Zr4GaGe3 in Pm by r²SCAN → real dielectric function ε_1(633 nm) 3.4, optical dielectric constant (imaginary part, 633 nm) 18
CaIn2Ga in I4/mmm by r²SCAN → real dielectric function ε_1(633 nm) -21, optical dielectric constant (imaginary part, 633 nm) 20